compound & case & functional & remark & result \\
\hline
bare tungsten(110) & reaction [C2H5O]* + MoF6 → F* + [C2H5O]MoF5* at a full inhibitor layer of ethanol (bound by EtOH → C2H5O* + ½ H2; 6.7 per nm²), less one molecule per cell,, 1.48 nm² cell, gas at 10 Pa & transition-state theory on optB88-vdW//r2SCAN+rVV10 & not checked against measurements; each molecule is taken to wait as the bound ion; from a constrained structure, not a true saddle; other bonds change too; the adsorbed precursor is ionized, so this holds only at about one per cell; the reference layer relaxed to a lower form; the top is only an upper limit; the top may be a constrained point on the way into the layer; with estimated vibrations & common logarithm of the net per-site reaction rate in s⁻¹ at 250 °C, competition from other reactions ignored 1.9; common logarithm of the net per-site reaction rate in s⁻¹ at 400 °C, competition from other reactions ignored 3.7; common logarithm of the net per-site reaction rate in s⁻¹ at 550 °C, competition from other reactions ignored 2.2 \\
(111) face of TiN with a complete fluorine adlayer in the bulk-continuation nitrogen sites & reaction F* + Hf(NMe2)4 → NMe2* + HfF(NMe2)3 (Hf(NMe2)4 = tetrakis(dimethylamido)hafnium), 0.93 nm² cell & r2SCAN+rVV10 & crowded by its periodic images; the saddle may be that of another motion & transition-state Bader charge of the reacting F atom -0.77 e; transition-state Bader charge of the reacting Hf atom 2.48 e; transition-state Bader charge of the reacting N atom -1.13 e \\
bare copper(111) & HfCl4 adsorbed on a full inhibitor layer of imidazole (bound by imidazole → C3H3N2* + ½ H2; 6.1 per nm²), less one molecule per cell,, 1.48 nm² cell & transition-state theory on rev-vdW-DF2//r2SCAN+rVV10 & not checked against measurements; with estimated vibrations & Arrhenius activation energy for molecular desorption (250 °C) 0.65 eV; log10 k$_{des}$ (k$_{des}$ in s⁻¹) for desorption of the intact molecule at 150 °C 9.1; log10 k$_{des}$ (k$_{des}$ in s⁻¹) for desorption of the intact molecule at 250 °C 10.6; log10 k$_{des}$ (k$_{des}$ in s⁻¹) for desorption of the intact molecule at 350 °C 11.6 \\
hydroxylated monoclinic HfO$_{2}$($\bar{1}$11) surface with 2.3 terminal and 2.3 bridging OH groups per nm² & reaction O-H* + MoCl5 → O-MoCl4* + HCl at a full inhibitor layer of (dimethylamino)trimethylsilane (bound by SiMe3(NMe2) + H* → SiC3H9* + C2H7N; 3.1 per nm²), less one molecule per cell,, 1.31 nm² cell & rev-vdW-DF2//r2SCAN+rVV10 & not checked against measurements; from a constrained structure, not a true saddle; the reference layer relaxed to a lower form & TS energy relative to separated reactants -0.52 eV; energy barrier with respect to the adsorbed state 0.44 eV; shift of the transition-state energy by the inhibitor, inhibited less uninhibited surface, each at its best site 0.96 eV \\
amorphous Ta2O5 with 4.7 OH per nm², carrying the product of O-H* + Ru(EtCp)(dmpd) → O-Ru(EtCp)* + Hdmpd & H2 adsorbed, 1.27 nm² cell & r2SCAN+rVV10 & not checked against measurements; a bond of the adsorbed molecule is much longer than in the gas; one patch of a glass that a learned potential made; the precursor's own reaction is doubtful; the slab has a lower form & adsorption energy of the intact molecule, negative when bound -0.50 eV \\
amorphous Al2O3 with 7.2 OH per nm², carrying the product of O-H* + RuCpEt(CO)2 → O-RuEt(CO)2* + CpH & H2 adsorbed, 1.11 nm² cell & r2SCAN+rVV10 & not checked against measurements; one patch of a glass that a learned potential made; the precursor's own reaction is doubtful; the slab has a lower form & adsorption energy of the intact molecule, negative when bound -0.05 eV \\
bare ruthenium(0001) & reaction C11H19O2* + H2 → Hthd + H* at a full inhibitor layer of 2,2,6,6-tetramethyl-3,5-heptanedione (enol) (bound by Hthd → C11H19O2* + ½ H2; 1.9 per nm²), 1.57 nm² cell, gas at 10 Pa & transition-state theory on rev-vdW-DF2//r2SCAN+rVV10 & r2SCAN+rVV10 missed its lab check on layers' densities and losses; a barrierless path may exist; the loss may only thin the layer & common logarithm of the net per-site reaction rate in s⁻¹ at 150 °C, competition from other reactions ignored 1.9; common logarithm of the net per-site reaction rate in s⁻¹ at 250 °C, competition from other reactions ignored 1.8; common logarithm of the net per-site reaction rate in s⁻¹ at 350 °C, competition from other reactions ignored 1.8; common logarithm of the net per-site reaction rate in s⁻¹ at 450 °C, competition from other reactions ignored 1.8 \\
amorphous SiO$_{2}$ film surface with an areal OH density of 4.1/nm² & reaction O-H* + NiCp2 → O-Ni(C5H5)* + CpH (NiCp2 = bis(cyclopentadienyl)nickel), 1.45 nm² cell, gas at 10 Pa & transition-state theory on r2SCAN+rVV10 & this method missed its lab check on sticking probabilities; one patch of a glass that a learned potential made; the reference surface relaxed to a lower form; the slab has a lower form & log10 of the rate constant of the reverse reaction in s⁻¹ at 250 °C 8.6; log10 of the reactive sticking coefficient at 250 °C -5.8 \\
bare molybdenum(110) & reaction Mo(CO)6 → Mo(CO)5* + CO* at a full inhibitor layer of N,N-dimethylaniline (bound by PhNMe2 → C8H10N* + ½ H2; 2.0 per nm²), 1.54 nm² cell & rev-vdW-DF2//r2SCAN+rVV10 & not checked against measurements; from a constrained structure, not a true saddle & TS energy relative to separated reactants 0.04 eV; energy barrier with respect to the adsorbed state 0.54 eV; shift of the transition-state energy by the inhibitor, inhibited less uninhibited surface, each at its best site 4.67 eV \\
a-Si$_{3}$N$_{4}$ with an areal density of 4.3 per nm² for NH$_{2}$ and 4.3 per nm² for NH & reaction N-H* + Hf(NMe2)4 → N-Hf(NMe2)3* + HNMe2 (Hf(NMe2)4 = tetrakis(dimethylamido)hafnium) at a full inhibitor layer of pinacolborane (bound by HBpin + H* → BC6H12O2* + H2; 1.7 per nm²), 1.16 nm² cell, gas at 10 Pa & transition-state theory on r2SCAN+rVV10 & not checked against measurements; its edge-sharing tetrahedra may be unusually reactive; one patch of a glass that a learned potential made; the slab has a lower form; with estimated vibrations & activation energy for reaction out of the adsorbed state from the Arrhenius equation at 250 °C 1.30 eV; log10 of the prefactor of the reaction from the adsorbed state in s⁻¹ at 250 °C 7.0; log10[k(250 °C)/s⁻¹] for the adsorbed precursor state reacting -5.6; log10 of the rate constant of the reverse reaction in s⁻¹ at 250 °C 10.9; log10 of the reactive sticking coefficient at 250 °C -17.5 \\